{"formula": "θ-TaN(0001), with a full layer of NH in the places of the next N", "case": "reaction N-H* + Hf(NMe2)4 → N-Hf(NMe2)3* + HNMe2 (first ligand exchange), 0.89 nm² cell", "xc": "r²SCAN+rVV10", "remark": "its electronic state is in doubt", "formed Hf-N bond length in the final state (FS) [Å]": 2.21}